{"formula": "Sr2Fe2O5", "sg": "#46", "xc": "r2SCAN+U+rVV10", "shear elastic modulus [GPa]": 58, "Young's modulus [GPa]": 152}
{"formula": "Ca4RhIn", "sg": "#2", "case": "without spin polarization", "xc": "r2SCAN meta-GGA", "shear elastic modulus [GPa]": 9.7, "Young's modulus [GPa]": 26.4}
{"formula": "HfTa3N4", "sg": "#221", "xc": "r2SCAN meta-GGA", "shear elastic modulus [GPa]": 140, "Young's modulus [GPa]": 367}
{"formula": "TiV3Ga2C2", "sg": "#156", "xc": "r2SCAN meta-GGA", "shear elastic modulus [GPa]": 128, "Young's modulus [GPa]": 310}
{"formula": "kesterite Ag2ZnSiS4", "xc": "r2SCAN meta-GGA", "shear elastic modulus [GPa]": 19, "Young's modulus [GPa]": 52}
{"formula": "LaMoO4", "sg": "#88", "xc": "r2SCAN meta-GGA", "shear elastic modulus [GPa]": 28, "Young's modulus [GPa]": 78}
{"formula": "Ti3WC4", "sg": "#139", "xc": "r2SCAN meta-GGA", "shear elastic modulus [GPa]": 226, "Young's modulus [GPa]": 542}
{"formula": "In4Se3S", "sg": "#186", "xc": "r2SCAN+rVV10", "shear elastic modulus [GPa]": 16, "Young's modulus [GPa]": 40}
{"formula": "K2ZrTe3", "sg": "P21/c", "xc": "r2SCAN meta-GGA", "shear elastic modulus [GPa]": 6, "Young's modulus [GPa]": 16}
{"formula": "Rh2O3(II)-type Fe2O3", "experimental value": "Fe2O3 (hematite, R-3c): Young's modulus = 200 GPa (approximate); Fe2O3 (α-Al2O3 type (trigonal), R-3c): shear modulus = 91.04 GPa (polycrystal, 298 K, resonance)", "xc": "r2SCAN+U", "shear elastic modulus [GPa]": 96, "Young's modulus [GPa]": 250}
{"formula": "Lu3Sb5O12", "sg": "#217", "xc": "r2SCAN meta-GGA", "shear elastic modulus [GPa]": 48, "Young's modulus [GPa]": 120}
{"formula": "Ga2Ge2S5", "sg": "#33", "xc": "r2SCAN meta-GGA", "shear elastic modulus [GPa]": 19, "Young's modulus [GPa]": 47}
{"formula": "CaSn2O4", "sg": "#74", "xc": "r2SCAN meta-GGA", "shear elastic modulus [GPa]": 19, "Young's modulus [GPa]": 53}
{"formula": "CuTiPS5", "sg": "#2", "xc": "r2SCAN meta-GGA", "shear elastic modulus [GPa]": 10, "Young's modulus [GPa]": 25}
{"formula": "Ca3Ni3Al", "sg": "Cmcm", "xc": "r2SCAN meta-GGA", "shear elastic modulus [GPa]": 29, "Young's modulus [GPa]": 75}
{"formula": "Mg2Pb2AsP3", "sg": "#5", "xc": "r2SCAN+rVV10", "shear elastic modulus [GPa]": 23, "Young's modulus [GPa]": 61}
{"formula": "YSbSe3", "sg": "#160", "xc": "r2SCAN meta-GGA", "shear elastic modulus [GPa]": 17, "Young's modulus [GPa]": 41}
{"formula": "K2Cu2ThS4", "sg": "C2/m", "xc": "r2SCAN meta-GGA", "shear elastic modulus [GPa]": 21, "Young's modulus [GPa]": 54}
{"formula": "Hf2O", "sg": "#58", "xc": "r2SCAN meta-GGA", "shear elastic modulus [GPa]": 119, "Young's modulus [GPa]": 294}
{"formula": "PbSnTe2", "sg": "#166", "xc": "r2SCAN+rVV10", "shear elastic modulus [GPa]": 30, "Young's modulus [GPa]": 73}
{"formula": "Y2Rh3Sn5", "sg": "#36", "xc": "r2SCAN meta-GGA", "shear elastic modulus [GPa]": 45, "Young's modulus [GPa]": 119}
{"formula": "Be2SeS", "sg": "#115", "xc": "r2SCAN meta-GGA", "shear elastic modulus [GPa]": 63, "Young's modulus [GPa]": 153}
{"formula": "MnIrBr6", "sg": "#148", "xc": "r2SCAN meta-GGA", "shear elastic modulus [GPa]": 19, "Young's modulus [GPa]": 48}
{"formula": "CuAlSeS", "sg": "#24", "xc": "r2SCAN+rVV10", "shear elastic modulus [GPa]": 34, "Young's modulus [GPa]": 90}
{"formula": "PS2", "sg": "#4", "xc": "r2SCAN+rVV10", "shear elastic modulus [GPa]": 9, "Young's modulus [GPa]": 23}
{"formula": "Rb5Sb2P2", "sg": "#12", "xc": "r2SCAN meta-GGA", "shear elastic modulus [GPa]": 8, "Young's modulus [GPa]": 21}
{"formula": "ScHfTi2Sb2", "sg": "#107", "xc": "GGA-PBEsol", "shear elastic modulus [GPa]": 54, "Young's modulus [GPa]": 140}
{"formula": "SrIn2As2", "sg": "#194", "xc": "r2SCAN+rVV10", "shear elastic modulus [GPa]": 33, "Young's modulus [GPa]": 82}
{"formula": "α-Sm2S3", "sg": "#62", "xc": "r2SCAN meta-GGA", "shear elastic modulus [GPa]": 40, "Young's modulus [GPa]": 104}
{"formula": "CoRu3", "sg": "Pmmn", "xc": "r2SCAN meta-GGA", "shear elastic modulus [GPa]": 152, "Young's modulus [GPa]": 387}
{"formula": "Cu2ZnGeTe2S2", "sg": "C2", "xc": "r2SCAN meta-GGA", "shear elastic modulus [GPa]": 31, "Young's modulus [GPa]": 80}
{"formula": "Ti2NbC", "sg": "#12", "xc": "r2SCAN meta-GGA", "shear elastic modulus [GPa]": 57, "Young's modulus [GPa]": 152}